Calculated properties

When the second intermediate in the aqueous cleavage of the Sn-O bond of Sn(OH)3-OSn(OH)3 (a cluster model of SnO2) by HF2⁻ (6 further explicit waters, etchant at 1 mol/L, a path on which the metal first binds the new group; at this point: with the bond whole and a new group other than water on the metal) is calculated with B3LYP-D4/C-PCM, the interatomic distance r(Sn-O) for the bond to the departing group is 2.130 angstrom.

We ran B3LYP-D4/C-PCM on the second TS in H3PO4-induced cleavage of the Sn-O bond of SnF3-OSi(OH)3 in water (cluster model of an Sn silicate) (3 further explicit waters, etchant at 1 mol/L, a path on which the metal first binds the new group; at this point: H transfer) and found that its interatomic distance r(Sn-O) for the bond to the departing group is 2.141 angstrom and its imag. freq. (abs. value) is 527 cm⁻¹.